Simulation summary

Task: estimate the rev-vdW-DF2 result for the reaction IrCp(CO)2* → Ir(CO)2* + (Cp)* on Ir(211) precovered with 7.7 CO per nm² (1.82 nm² cell) (remark: the saddle has no imaginary mode on a rigid slab).
Answer: breaking Ir-C bond distance at the TS 2.63 Å, net adsorbate charge at the transition state from Bader analysis -0.09 e and ΔZPE‡ (forward) -0.02 eV

Q: What does LAK with a full core hole on r²SCAN geometries give for an O atom (neighbours Ga at 1.92 Å (which has 5 O), In at 2.17 Å (6 O), In at 2.20 Å (5 O), In at 2.32 Å (5 O)) in amorphous In-Ga-Zn oxide (In:Ga:Zn = 3:2:1) (defect-free, quenched sample 1, 1 eV broadening, energy scale calibrated to ZnO's measured peak) (remark: not checked against measurements; a learned potential made the glass)?
A: The O K-edge absorption cross section at the 1st of 2 peaks is 1.29 Mb and the absolute height of the 2nd of 2 peaks in the oxygen K-edge absorption spectrum is 0.73 Mb.

Task: estimate the PBEsol on HSE06 geometries result for Hf-site Re in monoclinic HfO2 (P21/c, monoclinic) (charge +2, spin 1/2, about C1 symmetry, nucleus: O with 1 Re at 1.98 Å and 2 Hf at 2.11 to 2.12 Å, 1.98 Å from the atom with the most spin).
Answer: Fermi contact hyperfine coupling a_iso of ¹⁷O -0.19 MHz, electron–nuclear dipolar coupling constant T for ¹⁷O (A∥ = A_iso + 2T) -4.54 MHz, e²qQ/h for ¹⁷O -4.19 MHz and spin-up minus spin-down electron count in the atom's Voronoi cell 0.028 electrons

Task: estimate the r²SCAN+rVV10//rev-vdW-DF2 result for the reaction SiH(CH3)3* → Si(CH3)3* + H* on Mo(110) precovered with 7.1 CH3 per nm² (1.12 nm² cell) (remark: the same calculation in rev-vdW-DF2 missed its lab check on clean surfaces' barriers).
Answer: intrinsic activation energy of the surface step, from the adsorbed reactant 0.39 eV

Q: What does RPBE//r²SCAN+rVV10 give for the removal of one surface atom as Ru(g) on initially unpassivated ruthenium (10-10) surface with chlorine adsorbed to an areal density of 2.2 atoms/nm² (0.92 nm² surface cell) (remark: not checked against measurements; an upper bound; its electronic state is in doubt; r2SCAN+rVV10's magnetism here may be an artefact)?
A: The lowest removal energy found among the sites, with any ligands supplied by the surface is 7.07 eV.

Q: What does ωB97M-V/SMD//B3LYP-D4 give for the aqueous-phase oxidation of AlCl2(H2O)-NH2 (a model cluster for AlN) with H2O2 at the Al-N bond (3 extra explicit H2O, [etchant] = 1 M, multistep oxidation pathway) (remark: this method missed its lab check; probably too high, as this functional overestimates saddles with a long O-O bond; includes the metal's uptake of water; the metal may hold too few waters)?
A: The ΔG_rel(TS2) vs. separated reactants, N-O making, Al-N and O-O breaking, 2 H transfers, 25 °C is 159.4 kJ/mol.

Q: What does DFT (r2SCAN) give for Cu in place of an interfacial Sc atom in the Al3Sc(111)/Ru(0001) coincidence cell (1 solute per 0.87 nm², 3:13 surface unit cell match, twist angle 16.1°, Ru strain 2.7% and 2.7%) (remark: not checked against measurements; an idealized interface, with no sites tried inside the Ru)?
A: The solute binding energy at the most stable site relative to a substitutional site in bulk Al3Sc, negative if bound is -1.50 eV.

Task: estimate the r²SCAN-D4//ωB97X-D3(BJ) result for the gas-phase proton-transfer reaction B(CH3)3 + CH3OH → B(CH3)2(OCH3) + CH4.
Answer: heat of reaction ΔH at 298 K -145.1 kJ/mol

Task: estimate the r²SCAN with semicore states result for a Zn atom (bonded to 4 O at 1.90 to 2.04 Å) in amorphous Ga-Zn-O with Ga:Zn = 1:2 (defect-free, melt-quenched sample 3) (remark: such values missed their lab check; a learned potential made the glass).
Answer: C_Q (e²qQ/h) of ⁶⁷Zn -16.0 MHz

Q: What does rev-vdW-DF2 give for the reaction ScCp2Cl* → Sc(cyclo[CCHCHCHCH])CpCl* + H* on Al/Sc-terminated Al3Sc(111) precovered with 2.5 (Cp) per nm² (2.03 nm² cell) (remark: the surface itself rearranges)?
A: The breaking C-H bond distance at the TS is 1.36 Å, the magnitude of the TS imaginary frequency with the slab atoms held fixed is 782 cm⁻¹, the net adsorbate charge at the transition state from Bader analysis is -0.94 e and the ΔZPE‡ (forward) is -0.18 eV.

Q: What does TASK give for interstitial H near the interface of Al2SiO5 on GaN(0001) (0.3 Å into the GaN from interface 2, the N face, (000-1), of GaN against Al2SiO5, bonded to 1 N at charge +1, bonded to 1 Si at charge -1) (remark: one site in one model; the H stays a proton, with its electrons on the stack's own atoms; the same calculation in HSE06 missed its lab check)?
A: The effective correlation energy U for defect charge q = 0 is -1.91 eV.

Q: What does HSE06-D3(BJ)//r²SCAN+rVV10 with a ωB97M-V cluster correction give for the reaction Si-O-H* + SiH3(NiPr2) → Si-O-SiH3* + HNiPr2 (next cycle's ligand exchange; following O-H* + SiCl4 → O-SiCl3* + HCl and then O-SiCl3* + H2O → O-SiCl2(OH)* + HCl and then O-SiCl2(OH)* + H2O → O-SiCl(OH)2* + HCl and then O-SiCl(OH)2* + H2O → O-Si(OH)3* + HCl; the grafted Si is bonded to one O of the surface) on hydroxylated α-cristobalite SiO2(101) (single silanols, 4.9 OH/nm²) (1.63 nm² supercell) (remark: not checked against measurements)?
A: The ΔE_ads of the pre-reaction complex (negative when bound) is -0.90 eV and the final-state energy with the by-product desorbed, referenced to the isolated reactants is -0.65 eV.